{"compound": "pristine Ru(0001)", "system": "trichloro(cyclopentadienyl)hafnium adsorbed on a full inhibitor layer of bis(dimethylamino)dimethylsilane (bound by SiMe2(NMe2)2 → SiC6H17N2* + ½ H2; 1.9 per nm²), lateral cell area: 1.57 nm²", "method": "transition-state theory on optB88-vdW//r2SCAN+rVV10", "remark": "not checked against measurements; with estimated vibrations", "log10(k_des/s⁻¹) for molecular desorption at 150 °C": 10.3, "log10(k_des/s⁻¹) for molecular desorption at 250 °C": 11.7, "log10(k_des/s⁻¹) for molecular desorption at 350 °C": 12.7}
{"compound": "isolated system of one neutral vanadium atom and one neutral technetium atom", "system": "lowest-energy spin-unrestricted solution found", "method": "scalar-relativistic PBE0", "remark": "unlike r2SCAN's", "N_α − N_β at R = 0.45 Å": 2, "N_α − N_β at R = 0.5 Å": 2}
{"compound": "InAs (indium(III) arsenide)", "system": "Cu interstitial defect, N_defect = 1e20 cm^-3, charge state +1, free-carrier scattering omitted", "method": "r2SCAN + T-matrix and Boltzmann transport", "remark": "this method missed its lab check on dopants that give free carriers; the defect's scattering is probably a little low; the host's gap nearly or wholly closes in this functional", "κ_L (300 K, boundary MFP 20 nm) [W/m·K]": 2.75, "κ_L (300 K, boundary MFP 100 nm) [W/m·K]": 5.39, "κ_L (300 K, boundary MFP 1000 nm) [W/m·K]": 10.1}
{"compound": "gas-phase dissociation FeCpH(CO)2⁻ → FeCp(CO)2⁻ + H", "method": "ωB97M-V//ωB97X-D3(BJ)", "remark": "not checked against measurements; the double hybrid and the other functionals disagree", "ΔE_diss(0 K) [eV]": 1.71}
{"compound": "β-Si3N4(0001) with NH2 and NH coverages of 6.0 and 6.0 nm⁻²", "system": "band of the antisymmetric N-H stretch of weakly hydrogen-bonded NH2 bonded to Si (2 modes per cell) at the reacting site before the step N-H* + SiMe3Cl → N-SiMe2Cl* + CH4, lateral cell size 1.5 nm²", "method": "PBEsol", "remark": "such values missed their lab check in r2SCAN+rVV10", "mean harmonic wavenumber weighted by IR intensity [1/cm]": 3509}
{"compound": "pristine Mo(110)", "system": "reaction MoOF4 → MoF4* + O*, 1.12 nm² supercell, gas pressure 10 Pa", "method": "transition-state theory on r2SCAN+rVV10", "remark": "this method missed its lab check on sticking probabilities; a higher saddle may lie on the way; a lower path may exist; a structure isn't fully relaxed; with estimated vibrations", "log10(net TOF / s⁻¹) at 150 °C, without competing reactions": 4.3, "log10(net TOF / s⁻¹) at 250 °C, without competing reactions": 4.2, "log10(net TOF / s⁻¹) at 350 °C, without competing reactions": 4.2, "log10(net TOF / s⁻¹) at 450 °C, without competing reactions": 4.2}
{"compound": "AlP (aluminium phosphide)", "space_group": "F-43m", "system": "Na in an interstitial site at the intrinsic (111) stacking fault, net charge +1 e", "method": "r2SCAN (VASP)", "remark": "not checked against measurements; uncertain by about 0.005 eV from the potential step across the fault", "minimum segregation energy over sites in the planar fault, for the side of the polar fault on which the defect has the lower energy, negative if bound to the fault [eV]": -0.610}
{"compound": "ligand exchange reaction [Au(H2O)2]⁺ + I⁻ → [AuI(H2O)] + H2O in water", "method": "ωB97M-V/C-PCM//B3LYP-D4 with no outer waters", "remark": "the same calculation in ωB97M-V/SMD missed its lab check", "log K for binding at 25 °C": 19.1}